Computed values

r2SCAN run on Ti1 V1 W2 in #225 finished: bulk modulus = 228 GPa
r2SCAN run on Be1 Nb2 in #140 finished: bulk modulus = 171 GPa
r2SCAN run on Al1 Ni4 Th1 in #65 finished: bulk modulus = 157 GPa
r2SCAN run on Be1 O10 Si2 Zn4 in #4 finished: bulk modulus = 112 GPa
r2SCAN run on DyScRu2Os2Si2C2 in Amm2 finished: bulk modulus = 213 GPa
r2SCAN run on Cd2 Hg1 S4 Zn1 in #31 finished: bulk modulus = 64 GPa